Computed values

niobium vanadium phosphide NbVP in #157, Mo-for-vanadium substitution, 1/9 substitution
functional: PBEsol
substitutional energy: 0.54 eV

orthorhombic RuB2, vanadium-for-Ru substitution, 1/8 substitution
functional: rev-vdW-DF2
remark: doubtful: it includes the strain energy of another functional's geometry
substitutional energy: -1.07 eV

MnAl6 intermetallic in #63, In-for-Mn substitution, 1/4 substitution
functional: r2SCAN
substitutional energy: 3.27 eV

t-ZrO2, Cd-for-Zr substitution, 1/16 substitution
functional: MACE-MPA-0 (machine-learned potential)
substitutional energy: 8.90 eV